First-principles data

When orthorhombic Au2 O10 Se3 (Cmc21) (scheme: MBD-FI, parts: layers) is calculated with HSE06 without dispersion (on r2SCAN+rVV10's structures), the HSE06 exfoliation energy without dispersion correction is 9.5 meV/Å^2.

When ScSb3Te6 (R-3m) (scheme: MBD-FI, parts: layers) is calculated with HSE06 without dispersion (on r2SCAN+rVV10's structures), the HSE06 exfoliation energy without dispersion correction is 0.6 meV/Å^2.

When beta-InSe (P63/mmc) (scheme: MBD-FI, parts: layers) is calculated with the tool for HSE06 with many-body dispersion, the HSE06 exfoliation energy without dispersion correction is -1.6 meV/Å^2.